Computed values

the aqueous [ReO3(C4H5O6)(H2O)] complex (octahedral, singlet, ligand bound by 1 alcohol O and 1 carboxyl O, protonated at alcohol O and carboxyl O ×2; ligand, in any protonation state: L-tartrate) was studied in B3LYP-D4/C-PCM with 12 explicit outer waters, where its mean bond length from Re to the ligand's alcohol O equals 1.971 Å, its mean bond length from Re to the ligand's carboxyl O equals 2.290 Å, its mean bond length from Re to oxo equals 1.725 Å, its mean bond length from Re to water equals 2.273 Å, its number of hydrogen bonds donated to the outer waters equals 4 and its number of hydrogen bonds accepted from the outer waters equals 4. an O vacancy plus H close to the interface between orthorhombic-phase HfO2(100) and amorphous SiO2 (located 0.7 Å inside the orthorhombic HfO2 layer from interface 1) was studied in HISS (remark: one site in one model; the same calculation in HSE06 missed its lab check), where its transition level above valence band of orthorhombic HfO2 (+1/-1) equals 6.29 eV. Within DD-r2SCAN, the Sc_Si–C_i pair in 4H-SiC (at the k site of Si, total magnetic moment 0 μ_B for q = +3 and 1 μ_B for q = +2) (remark: the same atoms are lower as another defect; one charge is never the lowest (negative U); an unsure charge correction; such values missed their lab check) is found to have a relaxation energy (charge +3, from the geometry of charge +2) of 0.52 eV, a Huang Rhys factor (charge +3, from the geometry of charge +2) of 7.1, an effective phonon energy (charge +3, along the +3/+2 configuration coordinate) of 68 meV, a relaxation energy (charge +2, from the geometry of charge +3) of 0.53 eV, a Huang Rhys factor (charge +2, from the geometry of charge +3) of 7.1 and an effective phonon energy (charge +2, along the +3/+2 configuration coordinate) of 68 meV. An O atom (neighbours Ga at 1.95 Å (which has 3 O), In at 2.14 Å (5 O), In at 2.15 Å (6 O), In at 2.36 Å (6 O); 3.03 Å from the defect) at an O vacancy holding one H (charge +1; as H on metal; the missing O was bonded to 1 In, 1 Ga and 2 Zn; nearest metals Ga at 1.9 Å, Zn at 2.3 Å, In at 2.5 Å, Zn at 2.6 Å and Ga at 3.2 Å) in amorphous In-Ga-Zn oxide (In:Ga:Zn = 3:2:1) was studied in r2SCAN ΔSCF (remark: not checked against measurements; a learned potential made the glass; includes a lasting rearrangement of the glass; without the cell's charged background, about 0.2 eV higher per unit of positive charge), where its core-level O 1s binding-energy shift (relative to its element's mean in the defect-free film) equals 0.77 eV. Within PBEsol on r2SCAN+rVV10 geometries, a substrate-free Hf0.5Zr0.5O2 film with a thickness of 6 cation layers, cut parallel to the (100) plane of the polar Pca21 crystal (polar axis c, Hf and Zr in alternate planes, 1×2 cell, bare, doped with 1 N for O and 1 F for O per 51 Å² cell, dopants in the middle layers) (remark: not checked against measurements; the doped film is only metastable; its sign can depend on which middle layer the dopants took) is found to have a change on doping in the vacuum-level step (face with the higher vacuum level before doping minus face with the lower vacuum level before doping) of -0.39 eV. Within DD-RSH-CAM, the point defect Ar_i in ordered Ga0.125Al0.875N in Cm (chemically ordered alloy) (remark: the carriers may be the host's own; a lower state may be missing; a charge may not be stable; this method missed its lab check on levels) is found to have an emission width at 300 K (electron capture at charge +1) of 0.79 eV. The Ca_Hf–Cu_i pair in monoclinic HfO2 in P21/c (q = +1) was studied in r2SCAN meta-GGA, where its Bader charge of O (one atom 2.8 Å from the defect's centre, the higher in value of 2 sorts there) equals -1.18 e, its Bader charge of Hf (one atom 3.1 Å from the defect's centre) equals 2.66 e, its Bader charge of O (one atom 3.2 Å from the defect's centre) equals -1.33 e, its Bader charge of O (one atom 3.3 Å from the defect's centre) equals -1.35 e, its Bader charge of Hf (one atom 3.4 Å from the defect's centre) equals 2.66 e and its Bader charge of O (one atom 3.6 Å from the defect's centre) equals -1.36 e. An O atom (bonded to 1 In, 1 Ga and 1 Zn; 2.79 Å from the defect) at an O vacancy holding one H (charge +1; as H on metal; the missing O was bonded to 3 In; nearest metals In at 2.0 Å, In at 2.1 Å, In at 2.4 Å, Ga at 3.1 Å and Zn at 3.3 Å) in In-Ga-Zn oxide (amorphous, 2:3:1 metal atomic ratio) was studied in LAK on r2SCAN geometries (remark: such values missed their lab check; a learned potential made the glass), where its quadrupole coupling C_Q of ¹⁷O equals 4.82 MHz. Within r2SCAN+rVV10, one Ar atom in CaMgSi2O6 in non-crystalline form (at one cell's bottleneck, in a ring of 1 Ca, 2 Mg, 3 Si and 6 O atoms, centred 1.12 Å from the nearest atom of the undisturbed glass, closest contact Ar to O 2.60 Å) (remark: not checked against measurements; a learned potential made the glass; bonds of the glass change) is found to have a barrier to permeation (highest point of the easiest path through the glass, relative to the free gas) of 2.06 eV, a barrier to diffusion (highest point of the easiest path through the glass, relative to the lowest site) of 1.41 eV and a zero-point correction to the barrier to permeation of 0.03 eV. gaseous Er(C5H4SiMe3)3 (C5H4SiMe3 has SMILES C[Si](C)(C)c1cc[cH-]c1) (from the crystal with space group Pbca, 8 formula units per primitive cell, an ordered model of a disordered crystal) was studied in rev-vdW-DF2, where its dipole moment equals 0.28 D and its mean Er-C bond length equals 2.666 Å. Within HSE06 on r2SCAN+rVV10 geometries, Ru-substituted 2H-WSe2 (P63/mmc, 4.17% of W replaced, N_Ru = 6.7×10²⁰ cm⁻³) (bulk, neutral dopants in a periodic supercell, pristine r2SCAN+rVV10 lattice constants, C2v site symmetry, SOC neglected) (remark: not checked against measurements) is found to have a computed band gap of the undoped host of 1.497 eV. Within r2SCAN+rVV10 on rescaled rev-vdW-DF2 geometries, subsurface F_i at the Si/Ti-terminated C54-TiSi2(131) surface (axes a < b < c, the most weakly bound atom of an adsorbed layer of 5.4 F atoms/nm² (4 per cell), with the others left on the surface, most stable site 2.15 to 4.3 Å deep) (remark: the same calculation in rev-vdW-DF2 missed its lab check on pure metals; metastable, as a structure with a displaced host atom lies lower) is found to have an energy relative to F on the surface of 3.04 eV. Within HSE06-D3(BJ)//r2SCAN+rVV10, the reaction Zn (adatom) + In (top layer) → Zn (top layer) + In (adatom) (incorporation of an adatom) on clean InAs(110) surface (1.57 nm² surface cell) (remark: not checked against measurements) is found to have an incorporation energy (negative if favourable) of -0.52 eV. Within r2SCAN molecular dynamics, the recoil ejection of H from the surface of Si0.5Ge0.5(100)-(2×1):H surface with one H bonded to each dimer atom (individual trajectory of hydrogen recoiling perpendicularly outward from 0.08 Å below the slab's highest atom, initial kinetic energy 3.707 eV, 1 H–Si bond to the surface, 0 K, 1.22 nm² cell) is found to have a gain in potential energy (at 2.13 fs) of 1.08 eV, a gain in potential energy (at 4.91 fs) of 2.44 eV, a gain in potential energy (at 9.06 fs) of 3.09 eV and a gain in potential energy (at 14.97 fs) of 3.36 eV. Within r2SCAN+rVV10, the etch step (*N)3SiF + HF(g) + HF(g) → (*N)2SiF2 + *NH + HF(g) (HF breaking the Si-N back bond, with a second HF as the proton's relay) on amorphous Si3N4 with F and NH surface densities of 4.3 and 4.3 nm⁻², respectively (1.16 nm² slab cell, reaction at the Si with starting bonds of 1.58 Å to F and 1.73, 1.77 and 1.80 Å to N, of which the 1.80 Å one is cleaved) (remark: one patch of a glass that a learned potential made; one site of one small amorphous model; the surface is metastable, as it has a lower form) is found to have a zero-point correction to the activation barrier (from the adsorbed state) of -0.01 eV, a zero-point correction to the transition-state energy (relative to the separated reactants) of 0.14 eV and a zero-point correction to the co-adsorption energy of both molecules before reaction of 0.14 eV. A Ga atom (neighbours O at 1.87, 1.87 and 1.91 Å; H at 1.51 Å; nearest metal In at 2.96 Å; 1.51 Å from the defect) at an O vacancy with one H 4.0 Å away (charge -1; as H on metal; the missing O was bonded to 2 In and 1 Ga; the metals nearest to the vacant site are Zn at 1.7 Å, In at 2.0 Å, In at 2.5 Å, Zn at 3.0 Å and Ga at 3.5 Å) in amorphous InGaZnO4 generated with a cooling rate of 270 K/ps was studied in r2SCAN meta-GGA (remark: not checked against measurements; a learned potential made the glass; it may ionize in a larger cell; metals trap two of the electrons, and in HSE06 such forms are almost never as stable as charge +1; without the cell's charged background, about 0.2 eV higher per unit of positive charge; with the core hole its sign may differ), where its initial-state Ga 1s binding-energy shift (relative to its element's mean in the defect-free film) equals 0.01 eV and its initial-state Ga 1s binding-energy shift (relative to the same atom without the defect) equals -0.36 eV.